Calculated properties

According to r2SCAN meta-GGA, a sulfur substitutional on arsenic in In<sub>4</sub>N<sub>2</sub>AsSb [Pmm2] (1 in 4) has an electronic density of states near the Fermi level (within about 0.4 eV) of 0.219 states/eV per atom.
According to r2SCAN-L, a chromium substitutional on vanadium in BaV<sub>2</sub>P<sub>2</sub> [I4/mmm] (1 in 10) has an electronic density of states near the Fermi level (within about 0.4 eV) of 0.688 states/eV per atom.
At the DFT (PBEsol) level, TiRu<sub>2</sub>NiAl<sub>2</sub> [P4mm] shows an electronic density of states near the Fermi level (within about 0.4 eV) of 0.434 states/eV per atom.
According to DFT-LDA, MgTiPd<sub>14</sub> [P4/mmm] has an electronic density of states near the Fermi level (within about 0.4 eV) of 1.094 states/eV per atom.